Simulation summary

Compound	Symmetry	Case	Method	Remark	Result	experiment
TiSiO$_{4}$ (titanium orthosilicate)	Cmmm	-	rigid-ion Morse (force field)	-	shear modulus (Hill average) 128.7 GPa; Young's modulus (Hill average) 332.7 GPa; Poisson's ratio (Hill average) 0.293; longitudinal speed of sound in a polycrystal 10.31 km/s; transverse speed of sound in a polycrystal 5.579 km/s; elastic Debye temperature 879.3 K	-
Al$_{2}$AsBi	P-4m2	at the lattice parameters of Al$_{2}$AsSb	SevenNet-0+D3(BJ) (machine-learned potential)	-	shear modulus (Hill average) 16.36 GPa; Young's modulus (Hill average) 45.54 GPa; elastic constant C11 97.38 GPa; elastic constant C12 53.58 GPa; elastic constant C13 62.82 GPa; elastic constant C33 80.83 GPa	-
SnWO$_{5}$	Pm	-	PET-OMat-S (machine-learned potential)	-	shear modulus (Hill average) 63.83 GPa; Young's modulus (Hill average) 162.2 GPa	-
In$_{5}$P$_{3}$As$_{2}$	R3m	-	GFN1-xTB (tight binding)	-	shear modulus (Hill average) 19.71 GPa; Young's modulus (Hill average) 53.40 GPa; elastic constant C11 92.06 GPa; elastic constant C12 49.02 GPa; elastic constant C13 43.01 GPa; elastic constant C33 97.26 GPa	-
TiSi$_{3}$C$_{4}$	P3m1	-	MACE-MPA-0 (machine-learned potential)	-	shear modulus (Hill average) 102.6 GPa; Young's modulus (Hill average) 261.0 GPa; elastic constant C11 360.1 GPa; elastic constant C12 132.3 GPa; elastic constant C13 97.18 GPa; elastic constant C33 345.4 GPa	-
TiMoSi$_{2}$	Pmmm	-	PET-MAD-S 1.6 (machine-learned potential)	-	shear modulus (Hill average) 53.62 GPa; Young's modulus (Hill average) 143.8 GPa; Poisson's ratio (Hill average) 0.341; longitudinal speed of sound in a polycrystal 6.162 km/s; transverse speed of sound in a polycrystal 3.027 km/s; elastic Debye temperature 418.1 K	-
CaYb	Pmmn	-	PET-OMat-S (machine-learned potential)	doubtful: it relaxed to a cell whose proportions differ from the given one's by over 8%	shear modulus (Hill average) 11.98 GPa; Young's modulus (Hill average) 31.18 GPa	-
Ag$_{8}$SeS$_{3}$	Pm-3m	-	DFT (PBE)	doubtful	shear modulus (Hill average) 7.43 GPa; Young's modulus (Hill average) 21.44 GPa; elastic constant C11 67.12 GPa; elastic constant C12 60.60 GPa; elastic constant C44 12.77 GPa; Poisson's ratio (Hill average) 0.443	-
Cd$_{4}$MgTe$_{5}$	R3m	-	PET-MAD-S 1.6 (machine-learned potential)	-	shear modulus (Hill average) 9.79 GPa; Young's modulus (Hill average) 26.98 GPa; elastic constant C11 53.51 GPa; elastic constant C12 30.09 GPa; elastic constant C13 26.49 GPa; elastic constant C33 58.71 GPa	-
wurtzite AlAs	P63mc	-	DFT (LDA)	-	shear modulus (Hill average) 39.39 GPa; Young's modulus (Hill average) 100.6 GPa; energy relative to the zinc blende structure 5.08 meV/atom	AlAs (F-43m): shear modulus = 42.4 GPa, Young's modulus = 116 GPa
V$_{2}$WHf$_{2}$C$_{5}$	R-3m	-	MACE-MPA-0 (machine-learned potential)	-	shear modulus (Hill average) 177.3 GPa; Young's modulus (Hill average) 448.3 GPa; elastic constant C11 551.8 GPa; elastic constant C12 190.5 GPa; elastic constant C13 224.8 GPa; elastic constant C33 475.4 GPa	-
GaAs	P63/mmc	-	GFN1-xTB (tight binding)	-	shear modulus (Hill average) 16.64 GPa; Young's modulus (Hill average) 46.00 GPa; energy relative to the zinc blende structure 257.3 meV/atom	GaAs (F-43m): shear modulus = 48.7 GPa, Young's modulus = 119 GPa (single crystal)
rhombohedral cesium germanium tribromide	R3m	-	DFT (r2SCAN)	-	shear modulus (Hill average) 7.56 GPa; Young's modulus (Hill average) 18.42 GPa; elastic constant C11 22.58 GPa; elastic constant C12 6.03 GPa; elastic constant C13 6.63 GPa	-
CoCu	P6$_{3}$/mmc	-	SevenNet-0 (machine-learned potential)	-	shear modulus (Hill average) 50.57 GPa; Young's modulus (Hill average) 136.3 GPa; elastic constant C11 235.0 GPa; elastic constant C12 135.3 GPa; elastic constant C13 90.12 GPa; elastic constant C33 241.4 GPa	-
w-boron nitride	-	-	DFT (PBEsol)	-	shear modulus (Hill average) 389.6 GPa; Young's modulus (Hill average) 875.0 GPa; elastic constant C11 951.1 GPa; elastic constant C12 139.9 GPa; elastic constant C13 62.21 GPa	BN (cubic, F-43m): shear modulus = 409 GPa; BN (phase not stated): Young's modulus = 82.7 GPa (ceramic, 294 K, 0 to 5% porosity)
Sc$_{2}$Ga$_{2}$SiO$_{8}$	C2/m	-	SevenNet-0 (machine-learned potential)	-	shear modulus (Hill average) 67.79 GPa; Young's modulus (Hill average) 178.0 GPa; Poisson's ratio (Hill average) 0.312; longitudinal speed of sound in a polycrystal 7.752 km/s; transverse speed of sound in a polycrystal 4.048 km/s; elastic Debye temperature 590.6 K	-
ZnSiN$_{2}$ (zinc silicon nitride)	P-6m2	-	MACE-MPA-0 (machine-learned potential)	-	shear modulus (Hill average) 74.12 GPa; Young's modulus (Hill average) 198.6 GPa; elastic constant C11 246.2 GPa; elastic constant C12 182.7 GPa; elastic constant C13 169.2 GPa; elastic constant C33 341.8 GPa	-
CsCl-type IrGa	Pm-3m	at the lattice parameters of IrAl	SevenNet-0 (machine-learned potential)	-	shear modulus (Hill average) 28.18 GPa; Young's modulus (Hill average) 81.49 GPa; elastic constant C11 272.7 GPa; elastic constant C12 241.7 GPa; elastic constant C44 42.00 GPa; Poisson's ratio (Hill average) 0.446	-
GaAl$_{2}$Sb$_{2}$As	Imm2	-	PET-OMat-S (machine-learned potential)	-	shear modulus (Hill average) 31.04 GPa; Young's modulus (Hill average) 77.38 GPa; Poisson's ratio (Hill average) 0.246; Vickers hardness (empirical estimate) 4.687 GPa; longitudinal speed of sound in a polycrystal 4.588 km/s; transverse speed of sound in a polycrystal 2.662 km/s	-
TlAlSb$_{2}$	P-4m2	at the lattice parameters of InAlSb$_{2}$	DFT (PBE)	-	shear modulus (Hill average) 19.57 GPa; Young's modulus (Hill average) 51.32 GPa; elastic constant C11 74.74 GPa; elastic constant C12 26.78 GPa; elastic constant C13 36.11 GPa; elastic constant C33 60.75 GPa	-
SiGeSeS$_{3}$	P1	-	PET-MAD-S 1.6 (machine-learned potential)	-	shear modulus (Hill average) 17.64 GPa; Young's modulus (Hill average) 43.30 GPa; Poisson's ratio (Hill average) 0.227; longitudinal speed of sound in a polycrystal 3.988 km/s; transverse speed of sound in a polycrystal 2.369 km/s; elastic Debye temperature 269.7 K	-
PdCo3Si4	R3	-	GFN1-xTB (tight binding)	-	shear modulus (Hill average) 54.81 GPa; Young's modulus (Hill average) 147.8 GPa; elastic constant C11 243.1 GPa; elastic constant C12 135.8 GPa; elastic constant C13 126.1 GPa; elastic constant C33 210.4 GPa	-
Sc$_{3}$Ga$_{2}$N$_{5}$	C2/m	-	PET-OMAD-S+D3(BJ) (machine-learned potential)	-	shear modulus (Hill average) 139.4 GPa; Young's modulus (Hill average) 345.1 GPa	-
InGa$_{2}$As$_{3}$	P3m1	-	DFT (PBEsol)	doubtful	shear modulus (Hill average) 31.68 GPa; Young's modulus (Hill average) 81.38 GPa; elastic constant C11 105.9 GPa; elastic constant C12 46.78 GPa; elastic constant C13 33.05 GPa; elastic constant C33 128.9 GPa	-